Relaxed structures from a DFT study of a Si vacancy near the interface of HfO2/SiO2 on Si(001)

They can include metastable forms and reference structures, such as a clean host or a free molecule. Learned potentials proposed many of the starting structures, and made any amorphous part.

A periodic cell (H8Hf66O260Si243, charge -1, net moment 1 μB), relaxed in HSE06:
577
Lattice="10.8885 10.8885 0 -10.8885 10.8885 0 1.0762 -0.3654 37.9438" pbc="T T T"
O -2.589 8.108 0.21
O -8.053 13.606 0.157
O 2.831 13.606 0.159
O -2.589 18.99 0.211
Si -1.443 9.257 0.276
Si -6.874 14.727 0.302
Si 4.009 14.726 0.305
Si -1.444 20.141 0.278
Si 1.578 1.72 0.431
Si 1.984 7.045 0.386
Si -6.808 9.381 0.446
Si 4.08 9.382 0.448
Si 1.574 12.607 0.431
Si 1.983 17.93 0.387
Si -3.705 6.968 0.507
Si -3.706 17.852 0.506
Si -1.741 3.563 0.642
Si -3.404 12.674 0.591
Si 7.477 12.672 0.602
Si -1.736 14.451 0.633
Si 0.22 8.138 1.562
Si -8.084 10.934 1.639
Si 2.799 10.933 1.64
Si 0.219 19.02 1.564
Si 3.003 5.45 1.728
Si -2.431 10.893 1.728
Si 8.457 10.887 1.731
Si -5.24 13.655 1.676
Si 5.638 13.657 1.687
Si 2.998 16.336 1.733
Si -2.606 5.382 1.818
Si -5.277 8.183 1.76
Si 5.611 8.179 1.758
Si -2.606 16.263 1.815
Si 0.08 2.751 1.866
Si 0.076 13.638 1.866
Si -1.131 6.792 3.015
Si -9.387 9.524 3.012
Si 1.496 9.528 3.016
Si -6.644 12.259 2.997
Si 4.226 12.26 3.006
Si -1.132 17.668 3.014
Si 1.535 4.149 3.08
Si -6.574 6.791 3.138
Si 4.315 6.79 3.139
Si -3.882 9.564 3.062
Si 7.005 9.555 3.064
Si 1.526 15.036 3.085
Si -1.129 1.281 3.203
Si -3.992 4.103 3.174
Si -1.135 12.173 3.206
Si -3.992 14.986 3.173
Si -2.561 2.703 4.445
Si 0.188 5.484 4.449
Si -8.004 8.181 4.399
Si -2.516 8.163 4.392
Si 2.885 8.184 4.394
Si -5.287 10.907 4.401
Si 5.599 10.909 4.391
Si -7.987 13.621 4.394
Si 2.869 13.612 4.411
Si -2.517 19.033 4.39
Si -10.658 10.825 4.509
Si 0.219 10.827 4.515
Si -2.573 13.585 4.454
Si 0.174 16.357 4.461
Si -5.28 5.457 4.552
Si 5.612 5.454 4.551
Si 1.582 1.36 5.801
Si -1.173 4.084 5.784
Si 4.223 4.072 5.822
Si -3.865 6.828 5.818
Si 1.541 6.841 5.788
Si 7.02 6.817 5.829
Si -6.633 9.536 5.776
Si -1.193 9.502 5.821
Si 4.249 9.546 5.767
Si -3.944 12.248 5.8
Si 6.955 12.245 5.78
Si 1.527 12.257 5.839
Si -1.204 14.968 5.802
Si 4.214 14.95 5.81
Si 1.536 17.718 5.785
Si -1.183 20.371 5.801
Si 0.208 2.732 7.146
Si 2.886 5.475 7.146
Si 5.627 8.199 7.14
Si -2.576 10.885 7.149
Si 8.34 10.884 7.111
Si 5.61 13.607 7.144
Si 2.86 16.326 7.136
Si -2.519 5.442 7.169
Si -5.266 8.18 7.155
Si 0.177 8.158 7.169
Si -7.959 10.902 7.179
Si 2.913 10.908 7.172
Si -5.286 13.608 7.168
Si 0.097 13.591 7.211
Si -2.546 16.309 7.205
Si 0.172 19.028 7.168
Si -1.185 1.356 8.465
Si -3.906 4.065 8.497
Si 1.573 4.104 8.516
Si -1.163 6.8 8.537
Si 4.255 6.835 8.493
Si -9.345 9.507 8.491
Si -3.899 9.536 8.527
Si 1.517 9.548 8.505
Si 7.002 9.551 8.497
Si 4.287 12.263 8.534
Si 1.5 14.981 8.501
Si -1.182 17.684 8.545
Si 4.258 17.655 8.475
Si -6.601 12.259 8.559
Si -1.35 12.266 8.611
Si -3.96 14.964 8.56
Si 0.097 10.875 9.84
Si 11.056 10.875 9.814
Si 2.91 13.661 9.84
Si 2.886 18.989 9.83
Si 3.015 2.835 9.897
Si 0.21 5.449 9.879
Si 5.59 5.482 9.88
Si -2.545 8.163 9.88
Si 2.913 8.21 9.854
Si 8.347 8.194 9.874
Si -5.252 10.871 9.912
Si 5.682 10.916 9.876
Si 8.346 13.589 9.851
Si 0.121 16.272 9.897
Si 5.623 16.31 9.854
Si -2.824 13.555 10.085
Si 1.599 1.372 11.032
Si -6.583 9.425 11.142
Si 1.504 12.268 11.074
Si -1.186 4.074 11.18
Si -3.91 6.78 11.205
Si 1.566 6.845 11.213
Si 6.966 6.843 11.207
Si 4.328 9.549 11.197
Si 9.705 9.549 11.247
Si -1.323 14.952 11.234
Si 1.526 17.645 11.201
Si -1.243 9.549 11.275
Si 7.037 12.24 11.292
Si 4.289 14.976 11.265
Si 4.433 4.112 11.382
Si -4.283 12.17 11.648
Si -7.881 10.935 12.328
Si 0.23 2.66 12.394
Si 2.927 10.983 12.39
Si 0.102 13.529 12.431
Si 0.199 19.041 12.539
Si -2.543 5.437 12.554
Si 2.994 5.562 12.567
Si -5.212 8.139 12.612
Si 0.188 8.189 12.571
Si 5.67 8.21 12.627
Si 5.665 13.606 12.643
Si -2.639 16.36 12.602
Si 2.934 16.38 12.601
Si -2.631 10.828 12.734
Si 8.371 10.865 12.711
Si -6.234 12.181 13.503
Si 1.613 4.042 13.654
Si -9.181 9.542 13.658
Si 1.63 9.623 13.743
Si 1.472 14.923 13.688
Si -1.004 1.334 13.91
Si -1.133 6.772 13.91
Si -1.181 12.222 13.942
Si 4.244 12.214 13.908
Si -4.084 14.977 13.862
Si -1.204 17.73 13.895
Si 4.254 6.945 14.048
Si 7.032 14.974 14
Si 4.262 17.771 14.032
Si 7 9.512 14.143
Si -3.859 9.392 14.159
Si 2.914 2.519 14.841
Si 0.105 5.141 15.029
Si 2.58 13.414 15.044
Si -0.028 16.076 15.018
Si 0.739 0.198 15.058
Si -5.771 10.418 15.075
Si -2.309 13.929 15.088
Si -2.115 2.95 15.154
Si -7.566 8.775 15.157
Si 3.27 8.798 15.192
Si 5.081 10.428 15.21
Si 0.514 11.094 15.16
Si -5.018 5.72 15.291
Si 5.89 5.766 15.267
O -8.929 12.152 15.283
Si 8.227 7.873 15.45
Si -2.627 7.77 15.457
O -1.008 4.07 15.646
O 1.529 12.295 15.6
O -1.154 15.007 15.593
O -3.797 6.685 15.779
O 7.047 6.808 15.776
H 0.868 5.796 16.114
H 0.762 16.67 16.119
O 3.169 3.246 16.29
H -5.561 10.963 16.448
O 3.035 14.224 16.38
O 8.2 13.07 16.481
O -2.822 13.17 16.452
O 0.488 21.288 16.534
O -8.329 8.685 16.645
O 0.304 10.26 16.566
H 5.347 10.869 16.61
O 5.17 5.378 16.687
O 2.501 8.68 16.672
O 5.126 16.248 16.697
O -1.956 8.052 16.941
O -1.97 19.024 16.933
Si 1.293 9.377 17.516
Si 1.366 20.298 17.489
Si 2.631 3.343 17.817
Si 2.588 14.283 17.928
O 6.5 14.414 17.889
O 1.102 3.941 17.959
O -0.789 5.904 17.981
Si -3.024 13.631 17.977
Si 7.893 13.596 17.974
O -4.421 14.436 18.026
O -0.82 16.854 17.991
Si 5.309 4.661 18.105
O 1.08 14.905 18.069
Si 5.331 15.507 18.103
O 0.362 19.203 18.131
Si -1.06 7.488 18.174
O 0.362 8.25 18.208
Si -1.066 18.447 18.155
O -1.653 14.396 18.436
O -1.632 3.469 18.451
O -8.205 12.76 18.466
O 2.653 12.801 18.545
O 3.808 4.202 18.55
Si -0.331 4.463 18.581
O 3.844 15.076 18.614
Si -0.382 15.416 18.615
O -8.858 10.238 18.713
O 1.967 10.27 18.689
O -3.338 12.368 18.918
O 7.508 12.388 18.952
O -4.931 5.547 19.278
O 5.879 5.615 19.294
Si -8.781 11.662 19.479
Si 2.059 11.664 19.502
O -1.831 7.731 19.614
O -1.813 18.69 19.61
O 0.602 1.276 19.863
O 0.555 12.166 19.88
O -4.208 10.09 19.963
O 6.697 10.087 19.967
O -0.112 4.673 20.165
Si 7.57 11.441 20.241
Si -3.342 11.453 20.23
O -0.184 15.629 20.197
O 9.164 11.152 20.446
O -1.761 11.14 20.487
Si -4.49 5.184 20.791
O -7.91 11.543 20.83
Si -4.522 16.098 20.785
O 2.928 11.509 20.851
Si -0.454 1.043 21.035
O -3.042 4.545 21.079
Si -0.493 11.93 21.056
O -3.075 15.452 21.064
Si -1.663 7.988 21.206
Si -1.675 18.895 21.211
Hf -4.869 8.801 21.274
Hf 6.006 8.811 21.279
O -5.612 15.067 21.437
O 5.294 15.057 21.441
O -4.504 6.658 21.488
O 6.369 6.676 21.502
O -0.518 8.959 21.613
O -3.832 12.136 21.604
O 7.102 12.104 21.629
O 3.257 5.79 21.67
O 3.268 16.67 21.667
O -0.533 19.855 21.651
Hf -1.132 4.478 21.777
Hf -1.182 15.369 21.804
O -0.828 2.421 21.884
O -6.714 8.248 21.878
O 4.162 8.258 21.893
O -0.85 13.316 21.895
O -3.018 8.547 22.015
O 7.856 8.566 22.021
O -1.538 6.576 22.056
O -1.568 17.477 22.052
O 1.578 18.622 22.143
O 2.844 3.185 22.174
Si 3.888 4.397 22.194
O 1.567 7.729 22.154
O 2.857 14.065 22.169
Si 3.901 15.278 22.193
O 0.217 0.304 22.315
O 0.176 11.188 22.334
Si 3.026 7.216 22.375
Si 3.036 18.1 22.366
O -5.427 10.256 22.565
O 5.434 10.272 22.567
Hf -7.754 11.959 22.748
Hf 3.135 11.951 22.76
O 0.399 4.82 23.137
Hf 0.708 9.26 23.128
O 0.387 15.711 23.14
Hf 0.726 20.149 23.129
Hf -3.296 6.634 23.303
O -8.26 9.99 23.262
O 2.605 9.987 23.278
Hf -3.309 17.537 23.311
Hf -4.302 11.762 23.498
Hf 6.589 11.754 23.512
O -6.001 12.832 23.557
O 4.896 12.837 23.561
O 1.6 1.847 23.729
O 1.592 12.736 23.718
O 3.847 4.623 23.85
O -4.409 5.02 23.828
O 3.851 15.509 23.848
O -4.416 15.916 23.829
Hf -0.436 1.569 23.93
O -2.023 4.878 23.936
Hf -0.445 12.458 23.943
O -2.033 15.774 23.937
O 3.355 7.233 24.047
O -4.991 7.617 24.038
O 5.888 7.624 24.049
O -2.478 12.892 23.993
O 8.42 12.888 23.998
O 3.363 18.121 24.038
Hf -6.422 9.213 24.113
Hf 4.455 9.215 24.118
Hf 1.852 3.854 24.177
Hf 1.848 14.745 24.168
Hf -0.46 6.051 24.715
O 0.577 7.852 24.659
O -0.242 10.638 24.732
O 10.655 10.64 24.723
Hf -0.46 16.944 24.716
O 0.585 18.74 24.655
O -2.159 7.45 24.769
O -2.159 18.344 24.773
O -4.661 10.181 24.886
O 6.228 10.175 24.887
Hf 5.048 5.939 24.994
Hf -3.386 14.516 25.014
Hf 7.515 14.513 25.011
Hf 5.054 16.826 24.989
O -7.17 11.239 25.079
O 3.719 11.241 25.071
O 0.12 3.082 25.255
O 0.12 13.975 25.256
O 1.377 5.506 25.449
O 1.38 16.395 25.445
O -4.313 12.591 25.51
O 6.581 12.586 25.516
Hf -6.35 13.091 25.699
Hf 4.542 13.097 25.696
O 2.719 3.031 25.895
O 2.719 13.917 25.887
O -5.3 14.916 25.936
O 5.595 14.915 25.935
Hf 2.16 7.338 26.009
O -7.172 8.793 26.015
O 3.713 8.796 26.021
Hf 2.166 18.224 26.006
O -4.189 6.293 26.333
O 6.7 6.291 26.334
O 3.756 6.046 26.509
O -2.27 9.781 26.512
O 8.621 9.785 26.511
O 3.76 16.931 26.505
O -1.098 6.017 26.596
O -1.097 16.905 26.596
Hf -4.05 10.666 26.743
Hf 6.84 10.666 26.745
Hf -2.579 7.595 26.77
Hf 8.309 7.596 26.773
Hf -0.352 10.448 26.785
Hf 10.54 10.45 26.781
O 1.467 0.792 26.861
O -2.897 3.772 26.911
O 1.288 9.142 26.872
Hf -7.858 10.487 26.909
Hf 3.029 10.491 26.909
O 1.465 11.681 26.859
O -2.9 14.661 26.911
O 1.29 20.029 26.869
O -0.952 1.474 27.048
O -0.954 12.363 27.044
Hf 0.941 2.729 27.157
Hf 0.942 13.619 27.155
O -6.19 11.814 27.349
O 4.697 11.816 27.346
O -4.381 8.855 27.562
O 6.512 8.852 27.563
Hf -4.374 4.935 27.895
Hf -4.375 15.825 27.898
O -0.907 7.949 28.015
O -0.907 18.836 28.015
O 1.943 6.918 28.065
O 1.947 17.806 28.061
O -0.499 3.933 28.201
O -3.626 12.049 28.175
O 7.263 12.048 28.178
O -0.499 14.821 28.2
O 2.241 3.803 28.322
O 2.244 14.69 28.318
Hf -2.012 13.404 28.381
Hf 8.877 13.404 28.382
Hf 3.383 5.485 28.494
O -2.856 6.19 28.542
O -5.979 14.596 28.478
O 4.911 14.595 28.475
Hf 3.385 16.373 28.492
O -2.856 17.078 28.544
Hf -0.925 5.877 28.74
Hf -0.925 16.765 28.74
O -5.668 6.422 28.845
O 5.22 6.422 28.846
O -8.107 9.731 28.877
O 2.779 9.734 28.875
O -0.263 10.344 28.866
O 10.628 10.343 28.863
Hf 0.836 8.527 28.975
Hf 0.837 19.415 28.974
Hf -5.293 12.786 29.202
Hf 5.595 12.787 29.202
O 0.92 1.885 29.363
Hf -5.121 8.36 29.39
Hf 5.768 8.36 29.39
O 0.921 12.775 29.361
O -3.589 14.369 29.411
O 7.299 14.369 29.411
O -5.482 10.513 29.657
O 5.405 10.512 29.654
O -7.161 12.418 29.898
O 3.728 12.418 29.898
O 0.177 6.953 30.109
O 0.18 17.84 30.108
Hf 2.353 2.99 30.205
Hf 2.354 13.879 30.203
O -1.622 12.771 30.267
O 9.266 12.77 30.268
O 2.891 5.124 30.377
O -3.514 8.233 30.377
O 7.375 8.237 30.379
O 2.892 16.012 30.374
Hf -7.279 10.389 30.529
Hf 3.609 10.389 30.528
Hf 0.003 11.389 30.582
Hf 10.891 11.387 30.581
O -1.345 4.655 30.766
O -1.345 15.544 30.765
O -6.467 8.508 30.903
O 4.42 8.508 30.902
O 0.903 9.373 30.883
O 0.901 20.26 30.882
O -5.035 13.395 31.248
O 5.854 13.394 31.249
Hf -2.961 14.143 31.401
Hf 7.928 14.142 31.402
O 1.94 0.86 31.605
O 1.941 11.75 31.605
O 1.066 3.701 31.672
O 1.067 14.589 31.669
Si -3.173 8.42 31.943
Si 7.716 8.421 31.945
Si -0.303 4.507 31.981
Si -0.303 15.395 31.979
O 3.513 3.405 32.061
O -3.816 4.931 32.097
Hf 0.274 7.879 32.144
O 3.514 14.294 32.06
O -3.817 15.82 32.096
Hf 0.274 18.767 32.144
O -1.714 7.857 32.19
O -1.714 18.744 32.19
O 2.403 7.229 32.26
O -3.417 9.963 32.328
O 7.472 9.963 32.334
O -1.007 10.997 32.278
O 9.882 10.997 32.279
O 2.403 18.118 32.26
Hf 2.52 5.203 32.463
Si -6.061 13.497 32.516
Si 4.827 13.498 32.517
Hf 2.521 16.091 32.462
O 0.357 5.828 32.616
O -3.067 12.608 32.632
O 7.822 12.608 32.634
O 0.358 16.716 32.615
O -7.683 9.853 32.703
O 3.207 9.854 32.702
O -4.373 7.6 32.762
O 6.515 7.6 32.762
Si -2.473 11.149 32.932
Si 8.417 11.15 32.936
O -6.647 12.018 32.875
O 4.242 12.019 32.877
O 4.734 5.969 32.95
Hf -6.83 7.97 32.967
Hf 4.058 7.97 32.966
Si -8.155 11.375 32.996
Si 2.735 11.375 32.997
O 4.735 16.858 32.95
O -1.105 3.605 33.098
Si -4.506 5.952 33.104
Si 6.382 5.952 33.103
O -1.105 14.492 33.095
O 0.282 8.721 33.938
O -5.468 14.199 33.861
O 5.419 14.2 33.862
O 0.283 19.607 33.939
O 1.911 0.791 34.313
O 1.911 11.678 34.314
O 2.444 5.225 34.421
O 2.445 16.113 34.42
O -3.705 5.849 34.519
O -3.705 16.737 34.518
O -2.623 10.968 34.553
O 8.268 10.971 34.558
Si -0.902 3.444 34.758
O 3.418 7.635 34.82
Si -0.903 14.33 34.755
O 3.418 18.523 34.821
O 0.619 2.887 35.106
O 0.619 13.774 35.103
O 3.479 2.522 35.343
O -1.266 4.913 35.31
O -1.636 7.461 35.256
O -2.096 13.396 35.267
O 3.479 13.41 35.344
O 8.793 13.399 35.272
O -1.266 15.799 35.308
O -1.635 18.347 35.257
Si 2.445 6.473 35.445
Si -0.144 8.141 35.374
Si -5.786 13.675 35.389
Si 5.102 13.675 35.391
Si 2.446 17.36 35.445
Si -0.144 19.026 35.374
Si 1.949 1.947 35.462
Si -2.414 6.062 35.494
O -4.69 12.458 35.517
O 6.199 12.46 35.519
Si 1.948 12.834 35.462
Si -2.414 16.949 35.493
Si -3.078 12.136 35.572
Si 7.811 12.138 35.576
O 0.937 6.995 35.723
O 0.937 17.88 35.723
O -0.099 9.21 36.623
O -5.467 14.669 36.641
O 5.419 14.668 36.644
O -0.098 20.094 36.625
O 1.86 1.244 36.916
O 2.857 5.907 36.911
O 1.857 12.133 36.916
O 2.859 16.794 36.91
O -3.044 6 36.986
O -3.045 16.885 36.985
O -2.751 11.682 37.074
O 8.134 11.688 37.08
H -0.201 3.61 37.246
H -5.088 9.587 37.176
H 5.8 9.594 37.181
H -0.188 14.504 37.242
O -6.818 7.887 37.916
O 4.071 7.891 37.911
